Computed values

OH/H-terminated Si(100)-(2×1) (one of each per dimer, all OH on the same side of the dimer row), Hf atom (bonded to 4 F, and to 2 O of the surface) of intact adsorbed HfF4, θ = 0.85 nm⁻² | PBEsol ΔSCF on r²SCAN+rVV10 geometries (remark: its lab check passed, but had no case like this; its calibration, in a metal, may not carry over; less sure, as electrons probably drifted into a level that the hole pulls down; less sure for a transition metal in a compound) | Hf 4f7/2 BE (vs. E_vac of the adsorbate-free surface, one-point calibration to experiment) 21.45 eV
wurtzite GaN with Gd on 33.3% of the cation sites, (0001) film at -1% biaxial strain, one quasi-random Ga32Gd16N48 cell | PBEsol (remark: the same calculation in r2SCAN+rVV10 missed its lab check) | high-frequency relative permittivity ε∞ perpendicular to c 6.81 | optical dielectric constant along the c-axis 6.89
non-crystalline In–Ga–Zn oxide with [In]:[Ga]:[Zn] = 4:2:3, O atom (bonded to 1 Ga and 2 Zn at 1.90 to 1.94 Å), pristine, quenched model 6 | LAK on r²SCAN geometries (remark: such values missed their lab check; a learned potential made the glass) | ¹⁷O NMR quadrupolar coupling parameter C_Q 3.26 MHz
non-crystalline In–Ga–Zn oxide with [In]:[Ga]:[Zn] = 3:1:2, O atom (bonded to 2 In and 2 Zn; 2.93 Å from the defect) at an O vacancy (charge 0; the missing O was bonded to 4 In; nearest metals In at 1.7 Å, In at 2.1 Å, In at 2.2 Å, In at 2.4 Å and Ga at 3.4 Å) | r2SCAN (remark: such values missed their lab check; a learned potential made the glass; includes a lasting rearrangement of the glass) | ¹⁷O NMR quadrupolar coupling parameter C_Q -2.30 MHz | asymmetry parameter of the nuclear quadrupole interaction 0.58